| compound | space group | case | theory | result |
|---|---|---|---|---|
| Ge8Si5C3 | Cm | arsenic replacing silicon (site 1 of 5), sublattice concentration 1/15 | HISS | DOS within ~0.4 eV of E_F 0.098 states/eV per atom |
| scandium tantalum nitride (ScTaN2) | P6_3/mmc | (11-20) facet, film thickness 6.1 Å | PBEsol | electron affinity χ 3.51 eV |